First-principles data

Formula & Space group & System & Method & Remark & Result \\
\hline
homogeneous gas-phase protolytic reaction between WOF4 and CH3SH producing WO(CH3S)F3 and HF & - & - & ωB97M-V//ωB97X-D3(BJ) & this method missed its lab check on activation energies; the saddle lies below the separated products & 298 K activation enthalpy for the singlet channel measured from the separated-reactant asymptote 39.6 kJ mol⁻¹ \\
AlN & - & Zn–Ca defect pair (ZnAl–CaAl), charge -1, spin 1/2, about Cs symmetry, nucleus: Zn with 4 N at 1.99 to 2.03 Å, part of the defect, 2.03 Å from the atom with the most spin & PBEsol on HSE06 geometries & - & ⁶⁷Zn electric quadrupole coupling e²qQ/h 12.9 MHz; atomic spin population (Voronoi partitioning) 0.034 electrons \\
gaseous NtBu & - & name: tert-butylnitrene & binary-encounter-Bethe (BEB) theory on G0W0 levels//ωB97X-D3(BJ) & not checked against measurements & electron energy at the ionization cross section maximum 76 eV \\
gas-phase ligand exchange Ti(N(CH3)2)4 + Al(CH3)2Cl → Ti(N(CH3)2)3Cl + Al(N(CH3)2)(CH3)2 & - & - & transition-state theory with Eckart tunneling on PW6B95-D3(BJ)//ωB97X-D3(BJ) & not checked against measurements; a lower saddle may exist; overstated, as the saddle lies below the reactants & decadic logarithm of the reaction rate constant in cm³ per molecule per second at 100 °C in the high-pressure limit -9.6; decadic logarithm of the reaction rate constant in cm³ per molecule per second at 200 °C in the high-pressure limit -9.6; decadic logarithm of the reaction rate constant in cm³ per molecule per second at 300 °C in the high-pressure limit -10.2; decadic logarithm of the reaction rate constant in cm³ per molecule per second at 400 °C in the high-pressure limit -11.0 \\
amorphous SiO2 surface carrying 4.1 × 10¹⁴ OH/cm² & - & band of the bend of OH bonded to Si (one mode per cell) at the reacting site after the step O-H* + O-SiMe2(NMe2)* → (O)2SiMe2* + HNMe2 (earlier: SiMe2(NMe2)2 binds at O-H and loses NMe2 as HNMe2), cell area 1.5 nm² & rev-vdW-DF2 & such values missed their lab check in r2SCAN+rVV10; one small patch, and a learned potential made the glass; the product may have lower forms & ω_harm 830 cm-1 \\
a-GaZnO (Ga:Zn = 1:1) & - & O atom (of a hydroxyl; neighbours Ga at 1.95 Å (which has 5 O), Zn at 2.07 Å (5 O); H at 0.976 Å; 0.98 Å from the defect) at an O vacancy holding two H (charge +2; as one H on metal and a hydroxyl; the missing O was bonded to 2 Ga and 1 Zn; nearest metals Ga at 1.5 Å, Zn at 2.4 Å, Ga at 2.5 Å, Zn at 3.1 Å and Zn at 3.3 Å) & HSE06 on r2SCAN geometries & such values missed their lab check; a learned potential made the glass; the sign means little, as η is near 1 & electric quadrupole coupling constant C_Q of the O-17 nucleus 6.15 MHz; η (EFG) 0.96 \\
monoclinic P21/c Hf0.5Zr0.5O2 (001) film sandwiched between short-circuited Rh(110) electrodes & - & 8 cation planes thick, ordered alloy, clamped to the polar phase's lattice, twofold axis a along the polar phase's long axis, fcc Rh strained to fit the film, abrupt single-domain model, at the wider of its two interfaces & r2SCAN+rVV10 & not checked against measurements & area-normalised count of contacts from film oxygen to electrode rhodium 7.6 per nm²; min. contact length (film O to electrode Rh) 1.96 angstrom; average O(film)–Rh(electrode) contact distance 2.07 angstrom; area-normalised count of contacts from film hafnium to electrode rhodium 11.4 per nm²; min. contact length (film Hf to electrode Rh) 2.82 angstrom; average Hf(film)–Rh(electrode) contact distance 3.23 angstrom \\
a-InZnO (In:Zn = 5:1) & - & O atom (bonded to 3 In and 1 Zn; 3.48 Å from the defect) at interstitial H (charge -1; as a hydroxyl; nearest metals Zn at 2.4 Å, Zn at 2.4 Å, Zn at 2.5 Å, In at 2.5 Å and In at 3.1 Å) & HSE06 on r2SCAN geometries & such values missed their lab check; a learned potential made the glass; metals trap two of the electrons, and in HSE06 such forms are almost never as stable as charge +1; includes a lasting rearrangement of the glass & electric quadrupole coupling constant C_Q of the O-17 nucleus 2.51 MHz \\
amorphous In-Zn oxide (In:Zn = 1:3) & - & In atom (bonded to 5 O at 2.10 to 2.20 Å), defect-free, quenched sample 7 & HSE06 on r2SCAN geometries & such values missed their lab check, which had only other elements; a learned potential made the glass & ¹¹⁵In C_Q -89 MHz \\
β-Si3N4(0001) with 6.0 NH2/nm² and 6.0 NH/nm² & - & band of the free N-H stretch of hydrogen-bonded NH2 bonded to Si (the higher in wavenumber of 2 such; one mode per cell) at the reacting site after the step N-HfCl(NH2)2* + NH3 → N-Hf(NH2)3* + HCl (earlier: HfCl4 binds at N-H and loses Cl as HCl, then NH3 replaces the grafted group's Cl with NH2, releasing HCl (twice)), cell area 1.5 nm² & DFT-PBEsol & not checked against measurements; the product may have lower forms & per-cell infrared absorption intensity for light polarized normal to the surface 0.3 km/mol \\
aqueous [MoO(C6H5O7)(H2O)2] & - & octahedral, doublet, ligand bound by 1 alcohol O and 2 carboxyl O, protonated at carboxyl O; ligand, in any protonation state: citrate & B3LYP-D4/C-PCM with 12 explicit outer waters & - & mean bond length from Mo to the ligand's alcohol O 1.938 angstrom; mean molybdenum–carboxyl oxygen bond length 2.152 angstrom; average molybdenum–oxo bond length 1.679 angstrom; Mo–water bond distance (avg.) 2.085 angstrom; number of hydrogen bonds accepted from the solute by outer-shell water molecules 5; number of hydrogen bonds donated to the solute by outer-shell water molecules 6 \\
hexagonal La2O3 & #164 & vacancy–Y defect pair (VO–YLa), charge -1, spin 1/2, on the O site with 6 La at a mean 2.73 Å, about C1 symmetry, nucleus: La with 7 O at 2.31 to 2.76 Å, 6.74 Å from the atom with the most spin & DD-PBE0 on HSE06 geometries & this charge is never the stable one; the defect's images may have set the spin's place; the isotropic part lacks core polarization & isotropic part of the ¹³⁹La hyperfine tensor 17.9 MHz; ¹³⁹La dipolar hyperfine term A_dip (A∥ = A_iso + 2A_dip) -0.30 MHz \\
atomic N adsorbed on GaN(10-10), with one OH on each top Ga and one H on each top N & - & coverage 1.01 per nm² & r2SCAN+rVV10 & at best metastable, as a reacted form is lower in r2SCAN+rVV10; a bond of the surface opens & shortest bond from adsorbate N to surface Ga 1.87 angstrom; shortest bond from adsorbed N to substrate N 1.38 angstrom \\
the reaction Ru(acac)2(CO)2* + O* → Ru(CH3C(O)CHC(CH2)O)(acac)(CO)2* + OH* on Ru(10-15) & - & acac: acetylacetonate & optB88-vdW//rev-vdW-DF2 & this method puts whole depositions too far uphill & reaction energy with each species adsorbed separately -1.36 eV \\
ZnO & - & S–Ag defect pair (SO–AgZn), global-minimum configuration found for each charge state & DFT-HSE06 & its two charges lie on unlike sites or axes; not checked against measurements & Fermi level above EV at which the stable charge state changes between +3 and 0, for a hydrostatic volume change of -1.5% 0.721 eV; Fermi level above EV at which the stable charge state changes between +3 and 0, for a hydrostatic volume change of +1.5% 0.825 eV; (+3/0) charge transition level above the VBM at -2% biaxial strain in the (001) plane 0.707 eV; (+3/0) charge transition level above the VBM at +2% biaxial strain in the (001) plane 0.865 eV; ε(+3/0) − E_VBM for the lowest-energy orientation under [100] uniaxial stress at -1% strain 0.752 eV; ε(+3/0) − E_VBM for the lowest-energy orientation under [100] uniaxial stress at +1% strain 0.775 eV \\
periodic bulk crystal of ScF3 & Pm-3m & etch reaction ScF3(s) + CF3COOH(g) → ScF2(CF3COO)(g) + HF(g) & r2SCAN+rVV10 & - & net reaction energy per atom removed 3.40 eV \\
4H-SiC & P63mc & B on C's site next to Ga on Si's site, 4H polytype, charge -1, spin 1/2, on the hexagonal site of Si and the quasi-cubic site of C, about Cs symmetry, nucleus: C with 4 Si at 1.87 to 1.90 Å, 2.99 Å from the atom with the most spin, mean of 2 alike & r2SCAN on HSE06 geometries & - & atomic spin population (Voronoi partitioning) 0.053 electrons \\
Zr & #194 & substitutional Be (BeZr) & DFT-r2SCAN & not checked against measurements & E_sol(Be) vs. bulk Be 0.80 eV \\
monoclinic HfO2 & P21/c & S on O's site next to Si on Hf's site, charge -1, spin 1/2, on the O site with 4 Hf at a mean 2.20 Å, about C1 symmetry & DD-PBE0 on HSE06 geometries & this charge is never the stable one & net unpaired spin on all hafnium atoms combined 0.18 electrons; net unpaired spin on all oxygen atoms combined 0.28 electrons; net unpaired spin on all sulfur atoms combined 0.14 electrons; net unpaired spin on all silicon atoms combined 0.39 electrons \\
reaction Ru(tmm)(CO)3* → Ru(CH2C(CH)CH2)(CO)3* + H* on Al/Ru-terminated RuAl(110) & - & tmm: trimethylenemethane & harmonic transition-state theory on optB88-vdW//rev-vdW-DF2 & the same calculation in rev-vdW-DF2 missed its lab check on barriers; a ligand is bound by another atom than usual & log10 kb (s⁻¹ per site, unit coverages) at 300 °C -1.1 \\
bixbyite In2O3 & - & C on the O site (CO), charge +3, spin 1/2, about C1 symmetry, nucleus: In with 5 O at 2.04 to 2.33 Å, 3.8 Å from the atom with the most spin & DFT-HSE06 & this charge is never the stable one & NQCC of ¹¹⁵In 379 MHz; quadrupole asymmetry parameter 0.20; atomic spin population (Voronoi partitioning) 0.036 electrons; net s-electron spin within the atom's projector augmented-wave sphere 0.007 electrons; p-projected spin magnetization within the atom's PAW sphere 0.003 electrons; d-orbital spin population in the atom's PAW sphere 0.002 electrons \\
reduced-density amorphous InGaZnO4 (ρ = 5.24 g cm⁻³) & - & O atom (of those within 4 Å) whose 1s level changes most at an O vacancy (charge +2) & LAK with a full core hole on r2SCAN geometries & such values missed their lab check; a learned potential made the glass; some sites aren't minima in HSE06; most sites include a lasting rearrangement of the glass & mean O K-edge absorption onset over the 3 sites bonded to 2 In, 1 Ga and 1 Zn (cross-section threshold 0.25 Mb, 1 eV broadening, calibrated to the measured ZnO peak) 531.28 eV; mean O K-edge absorption threshold energy over the 4 sites coordinated to 2 In and 1 Zn (defined at 0.25 Mb, 1 eV broadening, energy axis calibrated on the measured ZnO peak) 531.05 eV; mean O K-edge absorption threshold energy over the 3 sites coordinated to 2 In and 2 Zn (defined at 0.25 Mb, 1 eV broadening, energy axis calibrated on the measured ZnO peak) 531.48 eV; mean O K-edge absorption onset over the 5 sites bonded to 1 In, 1 Ga and 1 Zn (cross-section threshold 0.25 Mb, 1 eV broadening, calibrated to the measured ZnO peak) 531.32 eV; normalized first moment of the O K-edge absorption spectrum over 528–548 eV (1 eV broadening, calibrated to the measured ZnO peak, 35-site average) 538.42 eV; normalized first moment of the O K-edge XAS over 528–548 eV (1 eV broadening, energy axis aligned to the experimental ZnO peak, lowest of 35 sites) 537.71 eV \\
reaction Rh(EtCp)(CO)2* → Rh(CO)2* + (EtCp)* on Rh(111) precovered with 1.3 (EtCp) per nm² & - & surface cell area 1.57 nm² & r2SCAN+rVV10//rev-vdW-DF2 & the same calculation in rev-vdW-DF2 missed its lab check on clean surfaces' barriers; only an estimate, as no saddle converged; the slab's lower magnetic state isn't used; the clean surface's value is doubtful & difference in gas-referenced transition-state energy between the covered and clean surfaces (covered − clean) 0.58 eV \\
an O vacancy near the interface of amorphous Al2O3 on amorphous InGaZnO4 & - & 0.4 Å into the amorphous Al2O3 from interface 2 & DFT-r2SCAN & one site in one model; one charge is only metastable; the defect moves or rebonds away from this site; includes a wider rearrangement of the stack; an unsure charge correction; a lower structure may be missing; the same calculation in HSE06 missed its lab check & thermodynamic transition level ε(+2/0) relative to the valence band maximum of amorphous InGaZnO4 2.85 eV \\
a-GaZnO (Ga:Zn = 2:1) & - & Ga atom (bonded to 5 O; 3.17 Å from the defect) at interstitial H (charge +1; as a hydroxyl; nearest metals Ga at 2.3 Å, Zn at 2.5 Å, Zn at 2.5 Å, Ga at 2.9 Å and Ga at 3.1 Å) & DFT-r2SCAN & not checked against measurements; a learned potential made the glass; without the cell's charged background, about 0.2 eV higher per unit of positive charge; with the core hole its sign may differ & initial-state Ga 1s core-level shift (CLS) from the mean Ga binding energy in the defect-free film -0.05 eV; initial-state contribution to the Ga 1s binding energy shift, referenced to the same atom with no defect present 0.20 eV \\
In-Ga-Zn oxide (amorphous, 1:4:1 metal atomic ratio) & - & Zn atom (bonded to 3 O and 1 H; to 4 O without the defect; 1.84 Å from the defect) at an O vacancy holding one H (charge +1; as H on metal; the missing O was bonded to 1 In, 1 Ga and 1 Zn; nearest metals Ga at 2.1 Å, Zn at 2.1 Å, In at 2.7 Å, Ga at 2.7 Å and Zn at 3.1 Å) & DFT-r2SCAN & not checked against measurements; a learned potential made the glass; without the cell's charged background, about 0.2 eV higher per unit of positive charge; with the core hole its sign may differ & initial-state Zn 1s core-level shift (CLS) from the mean Zn binding energy in the defect-free film 0.33 eV; initial-state contribution to the Zn 1s binding energy shift, referenced to the same atom with no defect present -0.17 eV \\
hexagonal 2H-MoSe2 (P63/mmc) with Mo sites 4.17% occupied by Hf (6.7×10²⁰ dopants/cm³) & - & layered crystal in bulk form, neutral dopant superlattice, r2SCAN+rVV10 cell parameters of the undoped host, SOC excluded & r2SCAN on r2SCAN+rVV10 geometries & not checked against measurements & energy shift on doping of the lowest component of the split conduction band minimum -0.011 eV; spectral weight of the lowest sublevel of the split CBM 40 %; dopant-induced shift of the second-lowest CBM sublevel 0.053 eV; Bloch spectral weight of the next-to-lowest level of the split CB edge 30 %; change in energy on doping of the third-lowest component of the split conduction band edge 0.114 eV; spectral weight of the third-lowest level of the split bottom of the conduction band 25 % \\
the reaction CHCHCHCHC* → CHCHC* + C2H2* on Si-terminated ZrSi2(021) (axes c < a < b) & - & - & harmonic transition-state theory on rev-vdW-DF2 & this method missed its lab check on barriers & log10 k_fwd (s⁻¹) at 200 °C 5.6; log10 k_fwd (s⁻¹) at 300 °C 6.8; log10 k_fwd (s⁻¹) at 400 °C 7.6; log10 kb (s⁻¹ per site, unit coverages) at 300 °C 2.1 \\
zinc-blende Si0.5Ge0.5 & - & vacancy–P defect pair (VSi–PSi), ordered alloy, total magnetic moment 0 μB for q = +1 and 1 μB for q = 0 & DD-r2SCAN & the same atoms are lower as another defect; the spin is unsure; a lower electronic state was found; such values missed their lab check & spectral width of the emission at T = 0 K (e⁻ capture, initial q = +1) 0.06 eV \\
cubic ZnS & - & Ru interstitial defect (Ru(i)), in the most stable geometry along its diffusion pathway & DFT-r2SCAN & not checked against measurements & relaxation volume of the defect with charge 0 13.0 Å^3 \\
the reaction SiH3Cl* → SiH2Cl* + H* on Si-terminated C54-TiSi2(111) precovered with 3.7 N(CH3)2 per nm² & - & 1.36 nm² cell & r2SCAN+rVV10//rev-vdW-DF2 & the same calculation in rev-vdW-DF2 missed its lab check on clean surfaces' barriers; any barrier to entering the layer is left out; no saddle, as the path falls straight to the products & E_max(proposed path) − E(gas-phase reactant) -0.24 eV \\
Al(111)/w-Al0.86B0.14N(0001)/Al(111) capacitor in short circuit & - & 8 cation layers, ordered zigzag chains of the minority cation, mismatch taken up by straining the fcc Al, abrupt interfaces, no domain walls & HSE06 band edges on the r2SCAN+rVV10 line-up & this method missed its lab check; the electrode is strained by up to 5.2%; an electrode reconstructed & electron Schottky barrier height with polarization pointing away from the interface 2.80 eV; EC − EF at the interface that the polarisation points towards 2.84 eV; hole barrier height for polarization directed away from the interface 3.11 eV; hole Schottky barrier height with polarization pointing toward the interface 3.08 eV \\